SrAg2SnGe (I4mm) by r²SCAN -> plasma frequency ωp 5.33 eV, rms band velocity at the Fermi level 9.23 ×10⁵ m/s, ρ0λ product 16.2 ×10⁻¹⁶ Ω m², plasma frequency along the direction where it is lowest 4.83 eV, maximum plasma frequency 6.21 eV, electrical resistivity times electron mean free path (ρ·λ) for transport along the best axis 12.3 ×10⁻¹⁶ Ω m²
Sc6AsP5 (C2/m) by r²SCAN -> plasma frequency ωp 2.69 eV, rms band velocity at the Fermi level 7.17 ×10⁵ m/s, ρ0λ product 49.5 ×10⁻¹⁶ Ω m², plasma frequency along the direction where it is lowest 2.67 eV, maximum plasma frequency 2.72 eV, electrical resistivity times electron mean free path (ρ·λ) for transport along the best axis 48.4 ×10⁻¹⁶ Ω m²
Ba5Cd2Sb5F (Cmcm) by r2SCAN+rVV10 -> plasma frequency ωp 0.48 eV, rms band velocity at the Fermi level 2.33 ×10⁵ m/s, ρ0λ product 544 ×10⁻¹⁶ Ω m², plasma frequency along the direction where it is lowest 0.03 eV, maximum plasma frequency 0.65 eV, electrical resistivity times electron mean free path (ρ·λ) for transport along the best axis 322 ×10⁻¹⁶ Ω m²
La2Ni4SnAs3 (P-4m2) by r²SCAN -> plasma frequency ωp 3.59 eV, rms band velocity at the Fermi level 3.86 ×10⁵ m/s, ρ0λ product 16.0 ×10⁻¹⁶ Ω m², plasma frequency along the direction where it is lowest 2.61 eV, maximum plasma frequency 4.00 eV, electrical resistivity times electron mean free path (ρ·λ) for transport along the best axis 13.1 ×10⁻¹⁶ Ω m²
La2Pt3AuZn4 (P-4m2) by r²SCAN -> plasma frequency ωp 4.58 eV, rms band velocity at the Fermi level 5.59 ×10⁵ m/s, ρ0λ product 13.7 ×10⁻¹⁶ Ω m², plasma frequency along the direction where it is lowest 3.52 eV, maximum plasma frequency 5.02 eV, electrical resistivity times electron mean free path (ρ·λ) for transport along the best axis 11.0 ×10⁻¹⁶ Ω m²
V4CrGa (C2/m) by r²SCAN -> plasma frequency ωp 1.90 eV, rms band velocity at the Fermi level 1.71 ×10⁵ m/s, ρ0λ product 25.2 ×10⁻¹⁶ Ω m², plasma frequency along the direction where it is lowest 1.66 eV, maximum plasma frequency 2.27 eV, electrical resistivity times electron mean free path (ρ·λ) for transport along the best axis 18.4 ×10⁻¹⁶ Ω m²
Co3FeS8 (R-3) by r²SCAN -> plasma frequency ωp 1.97 eV, rms band velocity at the Fermi level 2.61 ×10⁵ m/s, ρ0λ product 36.1 ×10⁻¹⁶ Ω m², plasma frequency along the direction where it is lowest 1.95 eV, maximum plasma frequency 2.01 eV, electrical resistivity times electron mean free path (ρ·λ) for transport along the best axis 33.9 ×10⁻¹⁶ Ω m²
Bi4InSe7 (P-3m1) by r2SCAN+rVV10 -> plasma frequency ωp 1.52 eV, rms band velocity at the Fermi level 1.87 ×10⁵ m/s, ρ0λ product 43.7 ×10⁻¹⁶ Ω m², plasma frequency along the direction where it is lowest 0.62 eV, maximum plasma frequency 1.80 eV, electrical resistivity times electron mean free path (ρ·λ) for transport along the best axis 31.8 ×10⁻¹⁶ Ω m²
Ba2ScSnTe5 (Cmc2_1) by r2SCAN+rVV10 -> plasma frequency ωp 2.08 eV, rms band velocity at the Fermi level 4.37 ×10⁵ m/s, ρ0λ product 57.0 ×10⁻¹⁶ Ω m², plasma frequency along the direction where it is lowest 0.19 eV, maximum plasma frequency 3.02 eV, electrical resistivity times electron mean free path (ρ·λ) for transport along the best axis 30.1 ×10⁻¹⁶ Ω m²
Ca3Rh (Pnma) by r²SCAN -> plasma frequency ωp 2.59 eV, rms band velocity at the Fermi level 3.80 ×10⁵ m/s, ρ0λ product 29.3 ×10⁻¹⁶ Ω m², plasma frequency along the direction where it is lowest 2.31 eV, maximum plasma frequency 2.83 eV, electrical resistivity times electron mean free path (ρ·λ) for transport along the best axis 24.7 ×10⁻¹⁶ Ω m²
Ti2Pt9Sb (P4/mmm) by r²SCAN -> plasma frequency ωp 2.26 eV, rms band velocity at the Fermi level 2.28 ×10⁵ m/s, ρ0λ product 24.0 ×10⁻¹⁶ Ω m², plasma frequency along the direction where it is lowest 1.70 eV, maximum plasma frequency 2.50 eV, electrical resistivity times electron mean free path (ρ·λ) for transport along the best axis 19.6 ×10⁻¹⁶ Ω m²
SrAu4Zn2 (I4/mmm) by r²SCAN -> plasma frequency ωp 5.25 eV, rms band velocity at the Fermi level 8.44 ×10⁵ m/s, ρ0λ product 17.2 ×10⁻¹⁶ Ω m², plasma frequency along the direction where it is lowest 5.19 eV, maximum plasma frequency 5.38 eV, electrical resistivity times electron mean free path (ρ·λ) for transport along the best axis 17.2 ×10⁻¹⁶ Ω m²